First-principles data

Ti2Ta3Si4 in P21/c was studied in r2SCAN meta-GGA, where its ΔE$_{f}$ equals -0.7 eV per atom.
Within r2SCAN meta-GGA, KNaPuF$_{6}$ in P$\bar{3}$1c, no. 163 is found to have a ΔE$_{f}$ of -3.5 eV per atom.
Within r2SCAN meta-GGA, Na$_{3}$V$_{5}$O$_{14}$ in P31m, no. 157 is found to have a ΔE$_{f}$ of -2.5 eV per atom.
Within r2SCAN meta-GGA, V$_{3}$Mn in R$\bar{3}$m, no. 166 is found to have a ΔE$_{f}$ of -0.1 eV per atom.
Within r2SCAN meta-GGA, LiScPdGe in F-43m is found to have a ΔE$_{f}$ of -0.8 eV per atom.
Ti$_{3}$Ta$_{2}$Al$_{2}$ in R$\bar{3}$m, no. 166 was studied in r2SCAN meta-GGA, where its ΔE$_{f}$ equals -0.2 eV per atom.
C$_{34}$H$_{18}$O$_{20}$Sr$_{5}$ in P$\bar{1}$, no. 2 was studied in r²SCAN+rVV10, where its ΔE$_{f}$ equals -0.9 eV per atom.
YScAg$_{2}$Ge$_{2}$ in P3m1, no. 156 was studied in r2SCAN meta-GGA, where its ΔE$_{f}$ equals -0.6 eV per atom.
Cs$_{4}$Mn$_{3}$InCl$_{12}$ in Im$\bar{3}$m, no. 229 was studied in r²SCAN+U+rVV10, where its ΔE$_{f}$ equals -1.9 eV per atom.
Within r²SCAN+U+rVV10, AgCu$_{5}$Cl$_{12}$ in P$\bar{1}$, no. 2 is found to have a ΔE$_{f}$ of -0.7 eV per atom.
α-Hg$_{2}$Te$_{2}$O$_{7}$ was studied in r2SCAN meta-GGA, where its ΔE$_{f}$ equals -0.8 eV per atom.
RbRu(NH$_{3}$)$_{6}$(ClO$_{4}$)$_{2}$Cl$_{2}$ in R$\bar{3}$, no. 148 was studied in r²SCAN+rVV10, where its ΔE$_{f}$ equals -0.5 eV per atom.
Ho$_{2}$AlSi$_{2}$ in Immm, no. 71 was studied in r2SCAN meta-GGA, where its ΔE$_{f}$ equals -0.8 eV per atom.
Within r2SCAN meta-GGA, hexagonal Mn$_{5}$Si$_{3}$ is found to have a ΔE$_{f}$ of -0.4 eV per atom. As measured, it has a formation enthalpy of -231 kJ/mol (298 K).
Co2MnFe3(PO4)6 in R3 was studied in r²SCAN+U, where its ΔE$_{f}$ equals -2.1 eV per atom.
Within r²SCAN+rVV10, La8SnBi5 in I-4 is found to have a ΔE$_{f}$ of -1.1 eV per atom.